compound & symmetry & theory & result & measured \\
\hline
Na₃Th₂NpN₆ & C2/m & r2SCAN shifted to the HSE06 gap & RI (λ = 589 nm, ⊥ ab plane) 2.34; refractive index na at 589 nm 2.84; refractive index along the b axis at 589 nm 2.85 & - \\
Ti₂Se₉ & P1̄ & r2SCAN+rVV10 shifted to the HSE06 gap & real part of the refractive index at 589 nm with the electric field 49° off the b axis 2.84; real part of the refractive index at 589 nm with the electric field 42° off the b axis 3.12; refractive index at 589 nm for light polarized at 21° to a 4.52 & - \\
YbMgCdP₂ & P3m1 & r2SCAN shifted to the HSE06 gap & no(589 nm) 2.83; refractive index along the c axis at 589 nm 3.34 & - \\
La₂CuS₄ & P2₁/c & r2SCAN shifted to the HSE06 gap & refractive index at 589 nm normal to the bc plane 2.86; refractive index along the c axis at 589 nm 2.91; refractive index along the b axis at 589 nm 2.92 & - \\
MgScNpO6 & P-31c & r2SCAN shifted to the HSE06 gap & no(589 nm) 2.34; refractive index along the c axis at 589 nm 2.24 & - \\
terlinguaite (Hg₂OCl) & - & r2SCAN+rVV10 shifted to the HSE06 gap & refractive index along the b axis at 589 nm 2.18; refractive index at 589 nm for light polarized at 11° to a 2.27; n at 589 nm along the indicatrix axis 27° from the crystallographic c axis 2.71 & refractive index = 2.64 (terlinguaite, at 589 nm, biaxial crystal) \\
Cu₂MgRh₄S₈ & R3̄m & r2SCAN shifted to the HSE06 gap & no(589 nm) 4.16; refractive index along the c axis at 589 nm 4.72 & - \\
AgMnF₆ & I4/mmm & r2SCAN+U shifted to the HSE06 gap & no(589 nm) 2.07; refractive index along the c axis at 589 nm 1.75 & - \\
Ba3MoO6 & R-3 & r2SCAN shifted to the HSE06 gap & no(589 nm) 2.14; refractive index along the c axis at 589 nm 2.11 & - \\
HgH₂S & C2/m & r2SCAN+rVV10 shifted to the HSE06 gap & n at 589 nm along the indicatrix axis 5° from the crystallographic c axis 2.43; refractive index (589 nm, nearly ⊥ bc plane) 3.12; refractive index along the b axis at 589 nm 3.31 & - \\
indium tellurate & P321 & r2SCAN shifted to the HSE06 gap & no(589 nm) 1.99; refractive index along the c axis at 589 nm 1.96 & - \\
MnAt₂ & P3̄m1 & r2SCAN+rVV10 shifted to the HSE06 gap & no(589 nm) 2.51; refractive index along the c axis at 589 nm 2.42 & - \\
barium disilicate & Pnma & r2SCAN shifted to the HSE06 gap & refractive index na at 589 nm 1.63; refractive index along the b axis at 589 nm 1.62; refractive index along the c axis at 589 nm 1.61 & refractive index = 1.617 (sanbornite (β, orthorhombic), at 589 nm, single value for biaxial crystal) \\
Na4Sn4(C2O4)3F6 & P-1 & r2SCAN shifted to the HSE06 gap & n at 589 nm along the indicatrix axis 36° from the crystallographic c axis 1.67; real part of the refractive index at 589 nm with the electric field 48° off the b axis 1.76; real part of the refractive index at 589 nm with the electric field 42° off the b axis 2.04 & - \\
cesium uranyl bromide & P2₁/c & r2SCAN+rVV10 shifted to the HSE06 gap & refractive index at 589 nm for light polarized at 17° to a 1.79; refractive index along the b axis at 589 nm 1.85; n at 589 nm along the indicatrix axis 31° from the crystallographic c axis 1.85 & - \\
RbBi₂Cl₇ & Cmmm & r2SCAN+rVV10 shifted to the HSE06 gap & refractive index na at 589 nm 2.13; refractive index along the b axis at 589 nm 2.20; refractive index along the c axis at 589 nm 2.30 & - \\
Li₃V₂O₄F₂ & P2₁/m & r2SCAN+U shifted to the HSE06 gap & RI (λ = 589 nm, ⊥ ab plane) 1.75; refractive index na at 589 nm 2.86; refractive index along the b axis at 589 nm 3.35 & - \\
Rb3KNp2Te6 & C2/m & r2SCAN+rVV10 shifted to the HSE06 gap & n at 589 nm along the indicatrix axis 7° from the crystallographic c axis 2.43; refractive index (589 nm, nearly ⊥ bc plane) 2.76; real part of the refractive index at 589 nm with the electric field 7° off the b axis 2.95 & - \\
CuSO₄·5H₂O & P1̄ & r2SCAN+rVV10 shifted to the HSE06 gap & n at 589 nm along the indicatrix axis 19° from the crystallographic c axis 1.51; refractive index at 589 nm for light polarized at 30° to a 1.53; real part of the refractive index at 589 nm with the electric field 12° off the b axis 1.53 & - \\
Rb₂TeF₇ & C2/c & r2SCAN shifted to the HSE06 gap & n at 589 nm along the indicatrix axis 6° from the crystallographic c axis 1.37; refractive index (589 nm, nearly ⊥ bc plane) 1.49; refractive index along the b axis at 589 nm 1.51 & - \\
Ba₅Bi₂OTe & P4/mmm & r2SCAN shifted to the HSE06 gap + SOC & no(589 nm) 2.90; refractive index along the c axis at 589 nm 3.04 & - \\
Rb₃K₂AtO₆ & C2/m & r2SCAN shifted to the HSE06 gap & refractive index na at 589 nm 1.81; refractive index along the b axis at 589 nm 1.82; RI (λ = 589 nm, ⊥ ab plane) 1.83 & - \\
Cs₂OsBr₅Cl & I4mm & r2SCAN+rVV10 shifted to the HSE06 gap & no(589 nm) 2.10; refractive index along the c axis at 589 nm 2.21 & - \\
ScGeSbO₆ & P4₂nm & r2SCAN shifted to the HSE06 gap & no(589 nm) 1.96; refractive index along the c axis at 589 nm 2.06 & - \\